Calculated properties

Calculations on an In atom (bonded to 5 O; to 6 O without the defect; 3.43 Å from the defect) (the lower in coupling of 2 such) at interstitial H (charge -1; as a hydroxyl; nearest metals Zn at 2.4 Å, Zn at 2.4 Å, Zn at 2.4 Å, Zn at 2.9 Å and Zn at 3.0 Å) in amorphous form of InGaZnO4 with LAK on r²SCAN geometries (remark: such values missed their lab check, which had only other elements; a learned potential made the glass; metals trap two of the electrons, and in HSE06 such forms are almost never as stable as charge +1; includes a lasting rearrangement of the glass; the sign means little, as η is near 1) yield an indium-115 quadrupolar coupling C_Q of -115 MHz. Calculations on an In atom (bonded to 5 O; 3.36 Å from the defect) at interstitial H (charge +1; as a hydroxyl; nearest metals Zn at 2.3 Å, In at 2.6 Å, In at 2.7 Å, In at 2.9 Å and In at 2.9 Å) in a-In–Ga–Zn–O with cation ratio In:Ga:Zn = 2:1:1 with HSE06 on r²SCAN geometries (remark: such values missed their lab check, which had only other elements; a learned potential made the glass; the sign means little, as η is near 1) yield an indium-115 quadrupolar coupling C_Q of -159 MHz. With HSE06 on r²SCAN geometries, we obtain for an In atom (bonded to 5 O; 2.90 Å from the defect) at interstitial H (charge +1; as a hydroxyl; nearest metals In at 2.6 Å, In at 2.7 Å, Zn at 2.9 Å, In at 2.9 Å and In at 3.1 Å) in a-In–Ga–Zn–O with cation ratio In:Ga:Zn = 3:1:1 (remark: such values missed their lab check, which had only other elements; a learned potential made the glass; the sign means little, as η is near 1) an indium-115 quadrupolar coupling C_Q of -76 MHz. Calculations on an In atom (bonded to 5 O at 2.09 to 2.21 Å) in a-In–Ga–Zn–O with cation ratio In:Ga:Zn = 5:1:3 (melt-quench model no. 1, without defects) with HSE06 on r²SCAN geometries (remark: such values missed their lab check, which had only other elements; a learned potential made the glass) yield an indium-115 quadrupolar coupling C_Q of 263 MHz. Calculations on an In atom (neighbours O at 2.13, 2.17, 2.18, 2.19, 2.25 and 2.26 Å; nearest metal In at 2.99 Å; 2.72 Å from the defect) at interstitial H (charge +1; as a hydroxyl; nearest metals Zn at 2.5 Å, Zn at 2.6 Å, In at 2.7 Å, In at 2.8 Å and Ga at 2.9 Å) in a-In–Ga–Zn–O with cation ratio In:Ga:Zn = 1:1:2 with DFT (r2SCAN) (remark: such values missed their lab check, which had only other elements; a learned potential made the glass; includes a lasting rearrangement of the glass) yield an indium-115 quadrupolar coupling C_Q of 140 MHz and an asymmetry parameter η of the electric field gradient tensor of 0.69. With HSE06 on r²SCAN geometries, we obtain for an In atom (bonded to 6 O; 3.57 Å from the defect) at interstitial H (charge +1; as a hydroxyl; nearest metals In at 2.6 Å, Zn at 2.6 Å, In at 2.7 Å, In at 2.8 Å and Ga at 3.2 Å) in a-In–Ga–Zn–O with cation ratio In:Ga:Zn = 4:1:1 (remark: such values missed their lab check, which had only other elements; a learned potential made the glass) an indium-115 quadrupolar coupling C_Q of 225 MHz. With DFT (r2SCAN), we obtain for an In atom (bonded to 7 O; 3.99 Å from the defect) at interstitial H (charge +1; as a hydroxyl; nearest metals Zn at 2.2 Å, In at 2.6 Å, In at 2.7 Å, In at 2.8 Å and In at 2.9 Å) in a-In–Ga–Zn–O with cation ratio In:Ga:Zn = 10:1:1 (remark: such values missed their lab check, which had only other elements; a learned potential made the glass) an indium-115 quadrupolar coupling C_Q of -116 MHz and an asymmetry parameter η of the electric field gradient tensor of 0.65. With DFT (r2SCAN), we obtain for an In atom (bonded to 5 O; 3.97 Å from the defect) at an O vacancy (charge 0; the missing O was bonded to 3 In; nearest metals In at 1.7 Å, In at 1.8 Å, In at 2.8 Å, In at 3.3 Å and In at 3.7 Å) in amorphous In-Zn oxide (In:Zn = 2:1) (remark: such values missed their lab check, which had only other elements; a learned potential made the glass; the sign means little, as η is near 1) an indium-115 quadrupolar coupling C_Q of 205 MHz and an asymmetry parameter η of the electric field gradient tensor of 0.97. Calculations on an In atom (bonded to 5 O; 3.52 Å from the defect) at an O vacancy (charge 0; the missing O was bonded to 2 In and 1 Ga; nearest metals Ga at 1.6 Å, In at 2.0 Å, In at 2.2 Å, Ga at 3.0 Å and In at 3.5 Å) in a-In-Ga-O (cation ratio In:Ga = 3:1) with LAK on r²SCAN geometries (remark: such values missed their lab check, which had only other elements; a learned potential made the glass; the sign means little, as η is near 1) yield an indium-115 quadrupolar coupling C_Q of -124 MHz. Calculations on an In atom (bonded to 5 O; to 6 O without the defect; 3.40 Å from the defect) at interstitial H (charge -1; as H on metal; nearest metals Ga at 1.8 Å, In at 2.0 Å, In at 2.7 Å, In at 3.1 Å and In at 3.4 Å) in a-In-Ga-O (cation ratio In:Ga = 1:1) with LAK on r²SCAN geometries (remark: such values missed their lab check, which had only other elements; a learned potential made the glass; usually not the lowest form at this charge; includes a lasting rearrangement of the glass) yield an indium-115 quadrupolar coupling C_Q of 202 MHz. Calculations on an In atom (bonded to 6 O; 2.75 Å from the defect) at interstitial H (charge +1; as a hydroxyl; nearest metals Zn at 2.2 Å, Zn at 2.6 Å, In at 2.6 Å, In at 2.7 Å and In at 2.8 Å) in a-In–Ga–Zn–O with cation ratio In:Ga:Zn = 4:2:3 with LAK on r²SCAN geometries (remark: such values missed their lab check, which had only other elements; a learned potential made the glass) yield an indium-115 quadrupolar coupling C_Q of -184 MHz. Calculations on an In atom (bonded to 6 O at 2.11 to 2.44 Å) in a-In–Ga–Zn–O with cation ratio In:Ga:Zn = 3:2:1 (melt-quench model no. 1, without defects) with HSE06 on r²SCAN geometries (remark: such values missed their lab check, which had only other elements; a learned potential made the glass) yield an indium-115 quadrupolar coupling C_Q of -229 MHz. With HSE06 on r²SCAN geometries, we obtain for an In atom (bonded to 6 O; 3.76 Å from the defect) at interstitial H (charge -1; as H on metal; nearest metals In at 1.8 Å, In at 1.9 Å, In at 2.8 Å, In at 2.9 Å and In at 3.5 Å) in amorphous In2O3 (remark: such values missed their lab check, which had only other elements; a learned potential made the glass; usually not the lowest form at this charge) an indium-115 quadrupolar coupling C_Q of 206 MHz. Calculations on an In atom (neighbours O at 2.08, 2.13, 2.19, 2.26, 2.28 and 2.29 Å; nearest metal Ga at 3.00 Å; 3.1 Å from the defect) at interstitial H (charge +1; as a hydroxyl; nearest metals Ga at 2.3 Å, Ga at 2.3 Å, Zn at 2.7 Å, In at 2.8 Å and Zn at 3.0 Å) in a-In–Ga–Zn–O with cation ratio In:Ga:Zn = 2:1:2 with DFT (r2SCAN) (remark: such values missed their lab check, which had only other elements; a learned potential made the glass) yield an indium-115 quadrupolar coupling C_Q of 180 MHz and an asymmetry parameter η of the electric field gradient tensor of 0.57. Calculations on an In atom (bonded to 5 O; to 6 O without the defect; 2.38 Å from the defect) at an O vacancy (charge +2; the missing O was bonded to 3 In and 1 Zn; nearest metals Zn at 2.1 Å, In at 2.4 Å, In at 2.6 Å, In at 2.7 Å and Zn at 2.8 Å) in a-In-Zn-O (cation ratio In:Zn = 1:1) with HSE06 on r²SCAN geometries (remark: such values missed their lab check, which had only other elements; a learned potential made the glass) yield an indium-115 quadrupolar coupling C_Q of -130 MHz. With HSE06 on r²SCAN geometries, we obtain for an In atom (bonded to 6 O; to 5 O without the defect; 4.00 Å from the defect) at interstitial H (charge -1; as a hydroxyl; nearest metals In at 2.6 Å, In at 2.8 Å, Ga at 2.9 Å, Ga at 3.0 Å and Ga at 3.4 Å) in a-In-Ga-O (cation ratio In:Ga = 1:2) (remark: such values missed their lab check, which had only other elements; a learned potential made the glass; metals trap two of the electrons, and in HSE06 such forms are almost never as stable as charge +1) an indium-115 quadrupolar coupling C_Q of -245 MHz. With HSE06 on r²SCAN geometries, we obtain for an In atom (bonded to 5 O at 2.08 to 2.31 Å) in a-In–Ga–Zn–O with cation ratio In:Ga:Zn = 5:1:6 (melt-quench model no. 4, without defects) (remark: such values missed their lab check, which had only other elements; a learned potential made the glass; the sign means little, as η is near 1) an indium-115 quadrupolar coupling C_Q of -268 MHz. Calculations on an In atom (bonded to 5 O; 3.87 Å from the defect) at interstitial H (charge +1; as a hydroxyl; nearest metals Zn at 2.6 Å, In at 2.7 Å, Zn at 2.8 Å, In at 2.9 Å and In at 3.2 Å) in a-In-Zn-O (cation ratio In:Zn = 5:1) with DFT (r2SCAN) (remark: such values missed their lab check, which had only other elements; a learned potential made the glass) yield an indium-115 quadrupolar coupling C_Q of -143 MHz and an asymmetry parameter η of the electric field gradient tensor of 0.28. Calculations on an In atom (bonded to 5 O; 3.31 Å from the defect) at interstitial H (charge -1; as H on metal; nearest metals Zn at 1.6 Å, In at 2.1 Å, Ga at 2.7 Å, In at 2.8 Å and In at 3.3 Å) in a-In–Ga–Zn–O with cation ratio In:Ga:Zn = 2:2:1 with DFT (r2SCAN) (remark: such values missed their lab check, which had only other elements; a learned potential made the glass; usually not the lowest form at this charge; includes a lasting rearrangement of the glass) yield an indium-115 quadrupolar coupling C_Q of -193 MHz and an asymmetry parameter η of the electric field gradient tensor of 0.63. Calculations on an In atom (bonded to 4 O; to 5 O without the defect; 3.93 Å from the defect) at an O vacancy holding one H (charge -1; as H on metal; the missing O was bonded to 1 In and 2 Ga; nearest metals Ga at 1.7 Å, In at 1.8 Å, Ga at 2.3 Å, Ga at 3.2 Å and Ga at 3.3 Å) in amorphous In-Ga-Zn oxide (In:Ga:Zn = 1:4:1) with DFT (r2SCAN) (remark: such values missed their lab check, which had only other elements; a learned potential made the glass; metals trap two of the electrons, and in HSE06 such forms are almost never as stable as charge +1) yield an indium-115 quadrupolar coupling C_Q of 320 MHz and an asymmetry parameter η of the electric field gradient tensor of 0.46. Calculations on an In atom (bonded to 6 O at 2.11 to 2.49 Å) in a-In–Ga–Zn–O with cation ratio In:Ga:Zn = 3:1:2 (melt-quench model no. 4, without defects) with DFT (r2SCAN) (remark: such values missed their lab check, which had only other elements; a learned potential made the glass) yield an indium-115 quadrupolar coupling C_Q of -185 MHz and an asymmetry parameter η of the electric field gradient tensor of 0.73.